hcp Re bicrystal boundary of symmetric tilt type, GB plane (10-11), tilt axis [1-210] | PBEsol + Landauer transport (remark: the same calculation in r2SCAN missed its lab check) | area-normalized resistance: 0.608 fΩ m² | average electron reflection coefficient: 43.1 % | Landauer conductance per unit cross-sectional area: 0.7090 ×10¹⁵ S/m²
one K atom on free-standing pristine monolayer 1H-MoTe2, where it lands | r²SCAN+rVV10 (remark: the spin state depends on the k-mesh) | m_Hirshfeld(K): 0.00 μ_B | net spin moment: 1 μ_B
normal Si-Si bond near the interface between SiO2 and Si0.5Ge0.5(001) strained to the Si lattice constant, 1.6 Å into the Si0.5Ge0.5 from interface 1, total charge 0, reaction: among the atoms of Si-Si + H2O, a step that breaks Si-Si and O-H and forms Si-O, Si-H and Si-O | r2SCAN (remark: one path at one site in one model; not checked against measurements) | ΔE_IS vs. neutral site + H2O(g): -0.28 eV | ΔE_FS vs. neutral site + H2O(g): -0.01 eV
slab model of the tetragonal ZrO2 (110) surface (P42/nmc, free-standing, 6 cation layers), orientation given for a 3.6 × 3.6 × 5.2 Å bulk cell, excess oxygen bound as peroxide, 2 O per 26 Å² cell on each surface | r²SCAN+rVV10 (remark: not checked against measurements; the k-mesh can miss a band edge) | electron affinity measured from the bulk E_C to the mean of the two surface vacuum levels: 3.85 eV
CuAl2 [I4/mcm], B migration by the interstitial mechanism, in the slowest direction, within the (001) plane | r²SCAN + harmonic transition-state theory (remark: not checked against measurements) | log10 diffusivity (m²/s, T = 100 °C): -30.1 | log10 diffusivity (m²/s, T = 400 °C): -19.5 | log10 diffusivity (m²/s, T = 800 °C): -14.6 | diffusion activation energy Q (from the slope of the Arrhenius plot at 400 °C): 1.76 eV | common logarithm of the diffusion frequency factor D₀ in m²/s at 400 °C: -6.4
CH3N(CH2)CH2C(CH2)O adsorbed on Cu(111) | rev-vdW-DF2 | q_Bader(ads): -0.74 e | work function change upon adsorption at one adsorbate per 0.9 nm²: -1.17 eV | largest harmonic frequency of the adsorbed species: 3102 cm⁻¹
bare Ru(0001), Ti atom (in C4H12N2Ti; bonded to 2 N, and to 4 Ru of the surface) of the adsorbed product of the step Ti(NMe2)3* → Ti(NMe2)2* + NMe2* (earlier: Ti(NMe2)4 dissociates at its bond to NMe2), coverage 0.99 per nm² | r²SCAN on r²SCAN+rVV10 geometries (remark: the product may have lower forms) | Bader charge on Ti in the ground state: 1.58 e | Bader atomic charge q(Ti) in the core-hole final state, hole charge counted: 1.21 e | Bader electrons gained by the adsorbate upon core-hole creation (overestimates the charge transfer): 1.22
GaF3(01-12) at its fivefold site, reaction GaCl3* → Ga vacancy + GaCl3(g) at a top Ga atom (originally bonded to 5 F), 2.01 nm² cell | r²SCAN+rVV10 (remark: not checked against measurements; a state may be metastable) | desorption energy (E_des) of the etch product: 2.68 eV
cation-codoped polar orthorhombic HfO2 containing Y (3.12% of cation sites) and Ta (3.12% of cation sites), zero external stress, one special quasi-random Hf30YTaO64 cell, domain-wall-free switching with interchange of the spacer and polar layers | r²SCAN+rVV10 (remark: another path to the same state is lower) | volume per cation at the transition state: 35.31 Å^3 | calculated bandgap energy (at the transition state): 4.69 eV
the gas-phase reaction Ca(dmap)2 → Ca(dmap) + dmap, dmap: 1-dimethylamino-2-propoxo | PBE0-D3(BJ) | r(Ca-O), leaving ligand, reactant geometry: 2.128 Å | r(Ca-N), leaving ligand, reactant geometry: 2.514 Å | cumulative Wiberg-Mayer bond order of the leaving ligand to the remaining fragment: 0.38 | Bader charge of the leaving ligand in the reactant: -0.80 e | non-ZPE-corrected dissociation energy to fragments in their unrelaxed geometries: 477 kJ mol⁻¹
HfO2 in the antipolar orthorhombic phase, space group Pbca (No. 61), epitaxially strained to the (011) plane of the polar phase at -3% biaxial strain, in its own lowest-energy orientation | HSE06 on r²SCAN+rVV10 geometries (remark: not checked against measurements) | calculated bandgap energy: 6.10 eV
rutile TiO2 [P4_2/mnm, #136], Al–vacancy defect pair (Al_Ti–V_O), charge +2, spin 1/2, about C1 symmetry, nucleus: Al with 5 O at 1.77 to 1.92 Å, part of the defect, 1.92 Å from the atom with the most spin | PBEsol on HSE06 geometries (remark: the isotropic part lacks core polarization) | isotropic hyperfine parameter a for ²⁷Al: -18.6 MHz | axial part b of the aluminum-27 hyperfine interaction (A∥ = A_iso + 2b): 0.82 MHz
clean (0001)-oriented α-Al2O3 surface, intact adsorbed Hf(NEtMe)4, adsorbate coverage of 0.73 per nm² | r²SCAN on r²SCAN+rVV10 geometries | vacuum-level shift upon adsorption (vs. the adsorbate-free surface): -0.62 eV
gaseous CoCp(CO)(PH3), name: carbonyl(cyclopentadienyl)(phosphine)cobalt | PBE0-D3(BJ)//ωB97X-D3(BJ) (remark: not checked against measurements) | first VDE of the corresponding monoanion: 0.80 eV
Cu2O(100) with bridging OH at an areal density of 5.6/nm², standing in for copper's native oxide, reaction C6H11O* + H2O → C6H12O + OH* at a full inhibitor layer of 3-hexyne (bound by hexyne + H* → C6H11*; 2.8 per nm²), 1.43 nm² supercell, gas pressure 10 Pa | transition-state theory on HSE06-D3(BJ)//r²SCAN+rVV10 (remark: r2SCAN+rVV10 missed its lab check on layers' densities and losses; the reference surface relaxed to a lower form) | log10(k_−1/s⁻¹) for the reverse step at 250 °C: 11.7 | log10 of the reaction probability at 250 °C: -8.8
bare AlN (10-10) substrate, Br atom (bonded to H, and to Al of the surface) of intact adsorbed HBr, adsorbate coverage of 1.08 per nm² | r²SCAN on r²SCAN+rVV10 geometries (remark: at best metastable, as a reacted form is lower) | Bader charge on Br in the ground state: -0.17 e | Bader atomic charge q(Br) in the core-hole final state, hole charge counted: 0.32 e | Bader electrons gained by the adsorbate upon core-hole creation (overestimates the charge transfer): 0.28